Computed values

NiAs-type PtSn (#194), substitutional Fe impurity at the Pt site, sublattice concentration 1/16 | HSE06 | N(E) within ~0.4 eV of E_F 0.292 states/eV per atom | electron spin polarization in an energy window around E_F -3.46 % | highest spin moment of any atom 2.999 Bohr magnetons